DFT results

According to PW6B95-D3(BJ)//ωB97X-D3(BJ), the gas-phase abstraction reaction between Cu(Me-amd) and OH producing Cu(CH₃NC(CH₃)NCH₂) plus H₂O (Me-amd: N,N'-dimethylacetamidinate) (remark: the same calculation in ωB97M-V missed its lab check on transition metals' reaction enthalpies) has a reaction enthalpy at 298 K of -165.5 kJ/mol.